| crystal | space group | system | functional | remark | result |
|---|---|---|---|---|---|
| InTe-II | - | Va_{Te}×, 32 atoms per supercell | r2SCAN | - | average nearest-neighbor outward relaxation at the defect site -0.319 Å; maximum change in position of a host atom 0.955 Å |
| monoclinic F₆HPd | C2/m | Va_{Pd}×, 32 atoms per supercell | r2SCAN+D3(BJ) | - | average nearest-neighbor outward relaxation at the defect site -0.150 Å; maximum change in position of a host atom 0.640 Å |
| monoclinic Al₂AsGa₂N₃ | Cm | Al_{Ga}× (site 4 of 4), 32 atoms per supercell | r2SCAN | doubtful: the result may have an error that comes from the set-up or the analysis | average nearest-neighbor outward relaxation at the defect site -0.057 Å |
| monoclinic MoSe₄Sn | Cm | Va_{Sn}×, 36 atoms per supercell | r2SCAN+rVV10 | - | average nearest-neighbor outward relaxation at the defect site 0.042 Å; maximum change in position of a host atom 0.732 Å |
| trigonal Al₄Ga₂N₅P | P3m1 | Va_{Al}× (site 3 of 4), 36 atoms per supercell | r2SCAN | - | average nearest-neighbor outward relaxation at the defect site 0.394 Å; maximum change in position of a host atom 0.566 Å |
| monoclinic AgCu₄F₈ | C2/m | Va_{Cu}× (site 2 of 2), 26 atoms per supercell | r2SCAN | - | average nearest-neighbor outward relaxation at the defect site 0.171 Å; maximum change in position of a host atom 0.267 Å |
| TaNb5As3P3 | Imm2 | neutral Ta vacancy, 48-atom cell | r2SCAN | - | average nearest-neighbor outward relaxation at the defect site -0.048 Å; maximum change in position of a host atom 0.074 Å |
| In2Ga4As5Sb | C2 | neutral As vacancy (site 2 of 3), 24-atom cell | r2SCAN | - | average nearest-neighbor outward relaxation at the defect site -0.123 Å; maximum change in position of a host atom 0.961 Å |
| cubic CoY₂Zn | Fm-3m | Zn_{Y}×, 32 atoms per supercell | r2SCAN | - | average nearest-neighbor outward relaxation at the defect site -0.089 Å; maximum change in position of a host atom 0.144 Å |
| CdZn6Se3Te4 | R3m | neutral Te-on-Se antisite (site 1 of 3), 42-atom cell | HSE06 | - | average nearest-neighbor outward relaxation at the defect site 0.130 Å; maximum change in position of a host atom 0.133 Å |
| cubic GeV₆W | Pm-3 | Va_{W}×, 32 atoms per supercell | r2SCAN | - | average nearest-neighbor outward relaxation at the defect site -0.019 Å; maximum change in position of a host atom 0.041 Å |
| orthorhombic As₂Ga₇PSb₄ | Imm2 | Va_{Sb}× (site 4 of 4), 28 atoms per supercell | r2SCAN | - | average nearest-neighbor outward relaxation at the defect site -0.312 Å; maximum change in position of a host atom 1.204 Å |
| cubic Hg₂LaTl | Fm-3m | Tl_{La}×, 32 atoms per supercell | r2SCAN | - | average nearest-neighbor outward relaxation at the defect site -0.085 Å; maximum change in position of a host atom 0.085 Å |
| orthorhombic B₅N₄P | Imm2 | Va_{B}× (next to 3 N), 70 atoms per supercell | r2SCAN | doubtful: the result may have an error that comes from the set-up or the analysis | average nearest-neighbor outward relaxation at the defect site 0.200 Å |
| tetragonal AlAsZr₄ | P4/mcc | Va_{As}×, 24 atoms per supercell | r2SCAN | - | average nearest-neighbor outward relaxation at the defect site -0.030 Å; maximum change in position of a host atom 0.198 Å |
| monoclinic Mg₂S₅SeZn₄ | Cm | Va_{S}× (site 5 of 5), 36 atoms per supercell | HSE06 | - | average nearest-neighbor outward relaxation at the defect site -0.187 Å; maximum change in position of a host atom 0.574 Å |
| Sc2Pt8As | P4/mmm | neutral Sc vacancy, 33-atom cell | r2SCAN | - | average nearest-neighbor outward relaxation at the defect site -0.046 Å; maximum change in position of a host atom 0.082 Å |
| triclinic Al₃As₅In₄P₂ | P1 | Va_{P}× (next to 3 Al and 1 In), 28 atoms per supercell | r2SCAN | - | average nearest-neighbor outward relaxation at the defect site -0.108 Å; maximum change in position of a host atom 0.877 Å |
| Cu6Zn6In | C2/m | neutral Cu-on-Zn antisite (site 3 of 3), 26-atom cell | r2SCAN | - | average nearest-neighbor outward relaxation at the defect site -0.024 Å; maximum change in position of a host atom 0.072 Å |
| tetragonal Al₃GaN₄ | P-4m2 | Va_{N}× (next to 2 Al and 2 Ga), 32 atoms per supercell | r2SCAN | - | average nearest-neighbor outward relaxation at the defect site -0.033 Å; maximum change in position of a host atom 0.066 Å |
| YAg7Al5 | C2 | neutral Ag-on-Al antisite (site 1 of 3), 26-atom cell | r2SCAN | - | average nearest-neighbor outward relaxation at the defect site 0.037 Å; maximum change in position of a host atom 0.117 Å |
| monoclinic As₂Ga₇InP₆ | Cm | Va_{As}× (site 2 of 2), 32 atoms per supercell | r2SCAN | - | average nearest-neighbor outward relaxation at the defect site -0.151 Å; maximum change in position of a host atom 0.419 Å |
| Nb2RhCo | P4/mmm | neutral Nb-on-Co antisite, 32-atom cell | r2SCAN | - | average nearest-neighbor outward relaxation at the defect site 0.106 Å; maximum change in position of a host atom 0.265 Å |
| tetragonal Ba₂GaPd₄Zn₃ | P-4m2 | Ga_{Zn}× (4-fold site), 30 atoms per supercell | r2SCAN | - | average nearest-neighbor outward relaxation at the defect site -0.030 Å; maximum change in position of a host atom 0.048 Å |